Relaxed structures from a DFT study of interstitial O at the threading mixed (a+c) dislocation in AlN (P63mc)

They can include metastable forms and reference structures, such as a clean host or a free molecule. Learned potentials proposed many of the starting structures, and made any amorphous part.

The defect in the dipole's cell (Al336N336O, charge -2), relaxed in r2SCAN:
673
Lattice="18.421 -18.8895 1.8583 18.7425 18.8895 -2.6399 0 0 9.9566" pbc="T T T"
N 22.908 11.648 -1.529
Al 27.483 7.235 -1.395
N 16.743 11.724 -1.446
N 19.854 11.688 -1.403
Al 25.941 9.847 -1.256
N 21.591 14.368 -1.253
Al 13.504 9.954 -1.155
N 18.532 14.409 -1.195
N 15.447 14.451 -1.209
Al 24.44 7.196 -1.075
Al 26.072 4.561 -1.047
Al 15.11 7.209 -0.998
Al 22.884 9.862 -0.987
Al 24.471 12.514 -1.001
Al 18.262 7.209 -0.88
Al 21.372 7.194 -0.906
Al 16.667 9.91 -0.926
Al 19.797 9.887 -0.876
Al 15.173 12.625 -0.87
N 17.34 17.145 -0.915
N 20.414 17.094 -0.943
Al 27.904 1.999 -0.824
Al 16.829 4.518 -0.799
Al 19.955 4.515 -0.773
Al 23.037 4.511 -0.849
Al 18.323 12.592 -0.76
Al 21.422 12.562 -0.799
Al 31.38 1.171 -0.703
Al 24.838 1.84 -0.7
Al 34.487 1.002 -0.638
Al 18.668 1.821 -0.586
Al 21.756 1.816 -0.619
Al 26.635 -0.821 -0.45
Al 17.023 15.327 -0.513
Al 20.106 15.281 -0.537
N 31.923 4.715 -0.256
Al 18.919 18.008 -0.24
N 30.405 -4.293 -0.055
Al 9.437 0.455 -0.068
Al 33.412 3.691 -0.089
Al 28.605 -3.493 -0.024
N 7.092 4.41 -0.014
Al 6.553 0.776 0.065
Al 3.497 0.866 0.078
Al 13.173 -3.683 0.242
N 28.973 4.653 0.345
N 8.829 7.089 0.291
Al 5.428 3.535 0.394
N 10.396 9.895 0.423
Al 30.367 -6.152 0.473
N 10.373 4.268 0.48
N 27.441 7.247 0.487
N 8.725 -4.674 0.65
Al 8.618 3.436 0.604
N 11.963 7.114 0.646
N 25.902 9.875 0.629
Al 11.767 -6.38 0.721
Al 30.561 3.883 0.699
Al 7.19 6.206 0.696
N 7.178 -7.283 0.806
N 26.057 4.547 0.834
N 24.418 7.202 0.812
N 13.524 9.939 0.763
Al 29.023 6.393 0.915
N 15.126 7.193 0.915
N 22.858 9.881 0.905
N 24.421 12.555 0.886
Al 10.255 -9.028 0.989
Al 10.277 -3.884 1.019
N 32.696 -1.577 0.978
N 13.671 4.414 0.962
N 23.04 4.503 1.044
Al 10.36 6.13 1.037
N 18.27 7.205 1.024
N 21.368 7.195 0.989
N 16.673 9.919 0.98
N 19.788 9.899 1.023
N 15.162 12.649 1.031
Al 32.334 -3.417 1.127
N 27.928 1.937 1.064
N 16.847 4.497 1.108
N 19.967 4.504 1.127
Al 27.476 8.996 1.057
N 18.3 12.615 1.142
N 21.386 12.591 1.097
Al 8.748 -6.424 1.219
N 5.838 -4.584 1.186
N 31.414 1.33 1.201
N 24.849 1.82 1.197
Al 11.93 8.982 1.183
N 29.557 -0.599 1.308
N 34.505 1.035 1.268
N 12.491 1.616 1.329
N 15.592 1.767 1.312
N 18.683 1.804 1.315
N 21.769 1.802 1.281
Al 25.99 6.329 1.314
N 26.63 -0.843 1.441
Al 27.64 3.727 1.386
Al 13.551 6.266 1.415
Al 24.416 8.972 1.383
Al 13.493 11.795 1.36
N 20.043 15.317 1.36
N 16.936 15.357 1.379
N 7.799 -1.975 1.51
N 20.492 -0.905 1.513
N 23.567 -0.9 1.478
Al 12.15 3.447 1.539
Al 22.933 6.297 1.546
Al 15.072 9.031 1.465
N 4.74 -1.842 1.624
N 11.312 -1.332 1.638
N 14.336 -0.992 1.637
N 17.416 -0.914 1.562
Al 24.618 3.623 1.628
Al 16.71 6.318 1.599
Al 19.84 6.308 1.637
Al 18.225 9.01 1.595
Al 21.339 8.982 1.566
Al 22.92 11.643 1.56
Al 16.697 11.724 1.631
N 22.321 -14.394 1.716
N 19.209 -14.341 1.735
Al 7.395 -3.756 1.746
N 19.214 -3.611 1.741
N 22.295 -3.618 1.702
N 25.405 -3.597 1.723
Al 34.291 -0.794 1.656
Al 15.312 3.588 1.716
Al 21.546 3.608 1.743
Al 19.838 11.682 1.676
Al 15.237 14.466 1.741
N 18.869 18.048 1.657
Al 31.315 -0.557 1.77
N 9.409 0.486 1.795
Al 26.459 0.983 1.832
Al 29.544 1.301 1.846
Al 18.443 3.616 1.771
N 33.4 3.76 1.782
Al 21.56 14.351 1.829
N 16.157 -14.274 1.895
N 20.927 -11.693 1.873
N 24.071 -11.745 1.925
N 22.535 -9.029 1.922
N 20.919 -6.322 1.861
N 24.04 -6.333 1.881
N 16.157 -3.631 1.863
N 28.575 -3.505 1.871
Al 23.358 0.913 1.91
Al 18.462 14.391 1.87
Al 18.838 -17.975 1.965
N 17.834 -11.648 1.979
N 19.421 -8.996 1.956
N 25.679 -9.044 2.032
N 17.831 -6.307 1.958
N 27.195 -6.297 2.027
Al 4.414 -3.65 2.005
N 6.561 0.814 1.954
Al 14.116 0.839 2.01
N 3.515 0.892 1.977
Al 17.183 0.901 1.986
Al 20.266 0.907 1.96
Al 33.017 1.981 2.024
N 16.343 -8.975 2.136
N 13.145 -3.758 2.108
Al 25.161 -1.772 2.139
Al 28.248 -1.669 2.117
Al 20.371 17.072 2.13
Al 20.728 -15.301 2.224
N 14.773 -6.341 2.191
Al 18.996 -1.801 2.197
Al 22.074 -1.802 2.155
Al 11.168 0.526 2.181
Al 17.285 17.127 2.161
Al 17.662 -15.258 2.306
N 14.78 -11.594 2.257
N 30.406 -6.221 2.35
Al 15.931 -1.822 2.281
Al 9.482 -1.481 2.34
Al 6.349 -1.021 2.293
N 5.45 3.566 2.302
Al 22.468 -12.622 2.425
Al 17.723 -4.506 2.449
Al 20.784 -4.51 2.358
Al 23.888 -4.503 2.356
Al 12.889 -1.969 2.401
Al 3.254 -0.928 2.358
Al 19.369 -12.586 2.457
Al 20.975 -9.908 2.508
Al 24.095 -9.935 2.543
N 13.268 -8.974 2.461
Al 19.393 -7.204 2.519
Al 22.491 -7.217 2.476
Al 27.034 -4.437 2.454
N 8.632 3.436 2.495
N 30.437 3.69 2.472
Al 17.895 -9.885 2.623
Al 25.632 -7.204 2.567
N 11.716 -6.346 2.599
N 7.215 6.215 2.605
Al 16.313 -12.544 2.651
N 11.728 -11.598 2.683
Al 27.24 -9.948 2.73
Al 16.34 -7.204 2.697
Al 14.71 -4.554 2.658
Al 8.188 1.596 2.655
Al 5.108 1.739 2.667
Al 2.023 1.796 2.675
Al 28.793 -7.125 2.827
N 10.149 -3.665 2.788
Al 31.963 4.592 2.821
N 28.971 6.334 2.794
Al 14.843 -9.854 2.891
N 10.206 -9 2.871
Al 30.262 -4.357 2.902
N 27.431 8.965 2.939
Al 13.296 -7.215 3.021
N 32.136 -3.475 3.002
Al 7.093 4.373 3.05
N 10.416 6.122 2.96
Al 13.309 -12.469 3.064
N 8.693 -6.367 3.098
Al 11.705 -4.562 3.116
N 11.971 8.955 3.101
N 25.935 6.301 3.199
Al 11.789 -9.863 3.28
N 27.54 3.658 3.252
N 13.583 6.245 3.326
N 24.379 8.957 3.271
N 13.526 11.817 3.279
N 12.137 3.451 3.433
N 22.892 6.278 3.44
Al 8.798 7.084 3.355
N 15.094 9.029 3.375
N 22.906 11.648 3.449
Al 10.266 -7.258 3.465
N 34.232 -0.773 3.538
N 24.549 3.592 3.52
Al 29.139 4.564 3.482
N 16.708 6.305 3.504
N 19.816 6.294 3.537
N 18.226 9.011 3.497
N 21.321 8.977 3.461
Al 10.359 9.895 3.501
N 16.721 11.748 3.537
N 7.292 -3.669 3.612
N 31.295 -0.549 3.642
N 15.292 3.565 3.622
N 21.495 3.581 3.642
Al 10.415 4.303 3.566
Al 27.503 7.208 3.581
N 19.847 11.692 3.575
N 26.383 0.95 3.731
N 29.466 1.243 3.709
N 18.408 3.592 3.675
Al 11.946 7.136 3.708
Al 25.948 9.838 3.722
N 21.586 14.37 3.722
N 15.361 14.53 3.688
Al 8.843 -4.633 3.768
N 23.293 0.881 3.81
Al 13.487 9.973 3.816
N 18.521 14.416 3.77
N 18.857 -17.951 3.868
Al 7.226 -7.269 3.906
N 4.342 -3.604 3.895
N 14.088 0.802 3.905
N 17.143 0.868 3.885
N 20.214 0.876 3.86
N 33.007 2.031 3.892
Al 26.084 4.559 3.929
Al 24.445 7.193 3.903
N 25.095 -1.806 4.038
N 28.177 -1.689 3.995
Al 32.62 -1.678 4.046
Al 13.649 4.461 4.024
Al 15.106 7.216 3.978
Al 16.656 9.925 4.047
Al 22.885 9.861 3.991
Al 24.473 12.511 3.976
N 20.407 17.101 4.032
N 20.747 -15.276 4.127
N 18.943 -1.835 4.095
N 22.015 -1.834 4.054
N 11.148 0.554 4.055
Al 23.038 4.513 4.128
Al 18.26 7.214 4.097
Al 21.372 7.195 4.071
Al 19.794 9.89 4.1
Al 15.145 12.68 4.074
N 17.327 17.182 4.068
N 17.672 -15.231 4.201
N 15.884 -1.863 4.177
N 9.423 -1.376 4.24
N 6.291 -0.967 4.195
Al 27.873 1.991 4.178
Al 16.827 4.521 4.178
Al 19.954 4.517 4.205
Al 18.317 12.6 4.217
Al 21.421 12.563 4.178
N 22.478 -12.604 4.327
Al 5.846 -4.606 4.284
N 17.668 -4.538 4.341
N 20.729 -4.538 4.255
N 23.812 -4.537 4.254
N 26.884 -4.494 4.323
N 12.868 -2.025 4.28
N 3.198 -0.882 4.257
Al 34.453 0.982 4.344
Al 31.328 1.274 4.256
Al 24.823 1.844 4.277
N 19.367 -12.568 4.353
N 20.963 -9.905 4.407
N 24.097 -9.94 4.449
N 19.358 -7.217 4.414
N 22.464 -7.235 4.378
Al 29.546 -0.549 4.393
Al 12.493 1.684 4.4
Al 15.577 1.798 4.386
Al 18.664 1.822 4.392
Al 21.749 1.817 4.36
Al 20.108 15.285 4.435
Al 17.041 15.351 4.436
N 16.299 -12.521 4.537
N 17.87 -9.879 4.514
N 25.612 -7.236 4.475
N 14.642 -4.591 4.541
Al 26.604 -0.81 4.523
N 8.137 1.659 4.546
Al 17.359 -17.04 4.589
N 27.254 -9.983 4.647
N 16.29 -7.22 4.585
N 29.848 -4.549 4.605
Al 7.743 -2.048 4.609
Al 17.401 -0.891 4.641
Al 20.473 -0.888 4.592
Al 23.545 -0.882 4.561
N 1.981 1.838 4.575
N 5.068 1.786 4.567
N 28.773 -7.221 4.741
Al 4.702 -1.872 4.702
Al 11.281 -1.212 4.733
Al 14.324 -0.949 4.713
N 31.856 4.672 4.684
Al 18.919 18.018 4.74
Al 19.239 -14.379 4.819
Al 22.338 -14.423 4.791
N 14.8 -9.865 4.777
Al 19.198 -3.596 4.822
Al 22.265 -3.603 4.779
Al 25.342 -3.58 4.815
N 13.259 -12.5 4.934
N 13.236 -7.244 4.905
Al 20.911 -6.31 4.938
Al 16.155 -3.608 4.949
Al 28.418 -3.505 4.939
Al 9.435 0.456 4.911
Al 33.385 3.698 4.89
Al 16.204 -14.324 4.987
Al 24.066 -11.754 4.994
Al 20.939 -11.706 4.951
Al 19.431 -8.997 5.038
Al 22.531 -9.025 4.996
Al 17.836 -6.298 5.043
Al 24.02 -6.312 4.951
N 11.618 -4.643 4.983
Al 6.549 0.777 5.043
N 7.092 4.412 4.966
Al 17.863 -11.669 5.065
Al 25.662 -9.034 5.099
Al 27.162 -6.24 5.089
Al 3.49 0.865 5.057
N 11.742 -9.89 5.161
Al 16.366 -8.983 5.227
Al 13.171 -3.685 5.221
N 10.207 -7.291 5.344
Al 14.793 -6.327 5.286
N 29.048 4.566 5.344
N 8.833 7.098 5.274
Al 14.825 -11.638 5.359
Al 5.426 3.536 5.373
N 10.41 9.925 5.419
Al 30.266 -6.085 5.457
N 10.374 4.271 5.46
N 27.457 7.221 5.457
Al 13.309 -8.998 5.555
N 8.724 -4.678 5.627
Al 8.617 3.438 5.584
N 11.965 7.122 5.626
N 25.91 9.865 5.605
Al 11.768 -6.385 5.7
Al 7.192 6.21 5.675
N 13.535 9.951 5.735
Al 11.793 -11.646 5.789
N 7.18 -7.29 5.786
Al 30.619 3.682 5.82
N 26.071 4.54 5.811
N 24.426 7.197 5.791
N 32.738 -1.511 5.945
N 13.671 4.415 5.941
Al 29.041 6.336 5.875
N 15.127 7.195 5.891
N 22.864 9.877 5.883
N 24.428 12.55 5.863
Al 10.261 -9.038 5.97
Al 10.277 -3.89 5.996
N 31.224 1.831 6.027
N 23.041 4.504 6.021
Al 10.362 6.135 6.016
N 18.272 7.202 6
N 21.37 7.193 5.967
Al 27.484 8.976 6.029
N 16.681 9.912 5.955
N 19.793 9.894 6
N 15.224 12.682 5.991
N 27.923 1.915 6.068
N 16.846 4.497 6.086
N 19.967 4.503 6.105
N 18.325 12.612 6.121
N 21.398 12.588 6.075
Al 8.75 -6.429 6.197
N 5.837 -4.586 6.164
N 24.832 1.83 6.175
Al 11.94 8.994 6.16
N 29.53 -0.558 6.27
N 34.451 1.095 6.252
N 12.49 1.616 6.308
N 15.59 1.767 6.29
N 18.68 1.804 6.294
N 21.762 1.803 6.259
Al 26 6.322 6.291
Al 13.557 11.798 6.325
N 20.094 15.32 6.333
N 17.082 15.364 6.339
N 26.563 -0.795 6.412
Al 27.658 3.707 6.36
Al 13.552 6.268 6.393
Al 15.079 9.028 6.441
Al 24.422 8.967 6.36
N 17.318 -17.003 6.487
Al 32.585 -3.27 6.461
N 7.799 -1.976 6.488
N 17.411 -0.915 6.54
N 20.482 -0.905 6.492
N 23.543 -0.897 6.458
Al 12.15 3.448 6.517
Al 22.936 6.296 6.524
Al 21.344 8.978 6.544
Al 22.929 11.638 6.538
N 4.737 -1.841 6.602
N 11.311 -1.331 6.615
N 14.334 -0.992 6.615
Al 34.276 -0.724 6.637
Al 24.62 3.629 6.606
Al 16.711 6.318 6.577
Al 19.842 6.307 6.615
Al 18.232 9.004 6.572
Al 16.726 11.706 6.6
N 18.905 18.057 6.637
N 22.318 -14.395 6.695
N 19.201 -14.346 6.714
Al 7.396 -3.758 6.723
N 19.201 -3.613 6.72
N 22.26 -3.621 6.681
N 25.3 -3.602 6.713
N 28.204 -3.377 6.727
O 30.823 -3.093 6.712
Al 15.312 3.589 6.694
Al 18.443 3.616 6.749
Al 21.546 3.608 6.721
Al 19.854 11.672 6.654
N 20.912 -6.325 6.84
N 16.151 -3.632 6.841
N 9.408 0.486 6.774
Al 26.438 1.003 6.816
Al 29.581 1.241 6.814
N 33.374 3.818 6.776
Al 21.591 14.346 6.809
Al 18.824 -17.981 6.946
N 16.144 -14.278 6.872
N 20.924 -11.696 6.851
N 24.071 -11.746 6.903
N 19.418 -9 6.935
N 22.533 -9.035 6.9
N 17.827 -6.31 6.937
N 24.026 -6.339 6.86
Al 31.065 -1.298 6.856
N 6.558 0.815 6.933
Al 20.262 0.907 6.939
Al 23.35 0.915 6.889
Al 15.535 14.418 6.861
Al 18.551 14.383 6.857
N 17.829 -11.652 6.957
N 25.681 -9.044 7.01
N 27.182 -6.275 7.009
Al 4.414 -3.651 6.981
Al 14.115 0.839 6.988
N 3.509 0.894 6.955
Al 17.18 0.901 6.964
Al 32.919 2.041 6.98
N 16.337 -8.981 7.115
N 13.143 -3.758 7.087
Al 22.06 -1.804 7.134
Al 25.136 -1.775 7.112
Al 28.15 -1.639 7.062
Al 17.341 17.129 7.135
Al 20.398 17.072 7.111
Al 20.723 -15.302 7.202
N 14.767 -11.61 7.241
N 14.77 -6.343 7.169
Al 18.989 -1.802 7.176
Al 11.167 0.526 7.159
Al 17.648 -15.265 7.282
Al 20.765 -4.514 7.339
Al 23.838 -4.514 7.342
Al 15.928 -1.823 7.26
Al 9.483 -1.484 7.318
Al 6.349 -1.021 7.271
Al 3.253 -0.927 7.335
N 5.449 3.568 7.28
Al 19.364 -12.589 7.434
Al 22.467 -12.623 7.403
N 13.263 -8.978 7.438
N 30.468 -6.081 7.426
Al 17.715 -4.509 7.428
Al 26.963 -4.413 7.429
Al 12.888 -1.969 7.379
Al 20.972 -9.912 7.486
Al 24.097 -9.935 7.52
Al 19.388 -7.208 7.497
Al 22.484 -7.225 7.453
Al 25.631 -7.202 7.532
N 8.632 3.438 7.473
Al 16.308 -12.548 7.631
Al 17.891 -9.888 7.601
N 11.715 -6.348 7.578
Al 14.707 -4.555 7.637
Al 8.187 1.597 7.634
Al 5.106 1.741 7.645
N 30.424 3.836 7.61
N 7.218 6.222 7.584
N 11.726 -11.607 7.663
Al 27.247 -9.933 7.71
Al 16.336 -7.208 7.675
Al 2.017 1.8 7.653
N 10.208 -9.006 7.849
Al 28.813 -7.064 7.785
N 10.15 -3.665 7.763
Al 31.964 4.678 7.835
N 28.94 6.392 7.755
Al 14.836 -9.864 7.868
N 10.417 6.128 7.938
N 27.421 8.982 7.914
Al 13.288 -12.516 8.028
Al 13.294 -7.219 8
Al 7.094 4.377 8.028
N 8.696 -6.37 8.075
Al 11.705 -4.563 8.095
Al 30.788 -4.247 8.082
N 11.979 8.966 8.076
N 27.525 3.661 8.228
N 25.931 6.304 8.18
N 24.377 8.959 8.25
N 13.592 11.784 8.234
Al 11.788 -9.874 8.261
N 32.611 -3.372 8.331
N 13.583 6.246 8.304
Al 8.802 7.094 8.331
Al 10.267 -7.263 8.444
N 12.136 3.453 8.41
Al 29.063 4.653 8.447
N 22.89 6.276 8.418
N 15.104 9.017 8.353
N 21.323 8.975 8.44
N 34.311 -0.723 8.528
N 24.546 3.589 8.499
Al 10.415 4.305 8.543
N 16.71 6.301 8.483
N 19.818 6.291 8.515
N 18.234 9.003 8.475
Al 10.375 9.923 8.467
N 7.3 -3.671 8.588
N 31.298 -0.649 8.598
N 15.292 3.565 8.601
N 21.496 3.579 8.621
Al 8.848 -4.636 8.745
N 26.409 0.946 8.721
N 29.531 1.241 8.718
N 18.409 3.59 8.653
Al 11.946 7.14 8.685
N 18.839 -17.939 8.849
N 20.22 0.875 8.84
N 23.305 0.879 8.791
Al 7.232 -7.277 8.882
N 4.361 -3.605 8.871
N 14.089 0.803 8.884
N 17.145 0.868 8.863
N 32.992 2.023 8.872
N 22.029 -1.835 9.036
N 25.123 -1.806 9.02
N 28.219 -1.712 8.99
N 11.15 0.554 9.033
Al 13.648 4.461 9.002
N 20.744 -15.273 9.104
N 18.95 -1.834 9.074
Al 32.757 -1.619 9.061
N 17.663 -15.216 9.177
N 20.745 -4.536 9.238
N 23.857 -4.535 9.248
N 15.888 -1.861 9.156
N 9.427 -1.378 9.219
N 6.299 -0.967 9.173
N 3.215 -0.881 9.234
N 19.369 -12.564 9.33
N 22.479 -12.602 9.305
Al 5.858 -4.61 9.261
N 17.675 -4.535 9.32
N 12.87 -2.024 9.258
N 20.965 -9.903 9.385
N 24.101 -9.935 9.427
N 19.362 -7.214 9.392
N 22.471 -7.232 9.356
N 25.629 -7.224 9.448
N 27.042 -4.473 9.361
Al 29.561 -0.566 9.399
Al 12.494 1.685 9.378
Al 15.579 1.798 9.365
N 16.303 -12.506 9.517
N 17.873 -9.874 9.492
N 14.645 -4.588 9.519
Al 23.563 -0.885 9.537
N 8.14 1.659 9.524
N 5.072 1.786 9.544
Al 17.338 -17.02 9.565
N 27.266 -9.96 9.625
N 16.294 -7.213 9.562
Al 7.748 -2.05 9.588
Al 17.405 -0.891 9.619
Al 20.482 -0.889 9.571
N 1.99 1.842 9.553
N 28.825 -7.141 9.695
Al 4.714 -1.873 9.68
Al 11.283 -1.211 9.711
Al 14.326 -0.949 9.691
Al 19.236 -14.374 9.796
Al 22.337 -14.421 9.769
N 14.804 -9.846 9.752
Al 19.207 -3.595 9.801
Al 22.288 -3.603 9.76
Al 25.407 -3.575 9.784
N 13.26 -12.451 9.908
Al 20.94 -11.704 9.93
N 13.236 -7.236 9.883
Al 20.916 -6.309 9.917
Al 24.028 -6.314 9.933
Al 16.159 -3.606 9.927
Al 16.2 -14.306 9.966
Al 24.067 -11.751 9.972
Al 17.868 -11.662 10.044
Al 19.434 -8.994 10.016
Al 22.533 -9.023 9.975
Al 17.84 -6.295 10.021
N 11.618 -4.639 9.962
N 11.739 -9.87 10.141
Al 25.664 -9.029 10.079
Al 27.172 -6.256 10.079
Al 16.37 -8.974 10.204
Al 14.83 -11.613 10.329
N 10.205 -7.283 10.322
Al 14.795 -6.323 10.263
Al 13.31 -8.989 10.533
Al 11.78 -11.625 10.756
N 17.335 -16.984 11.463
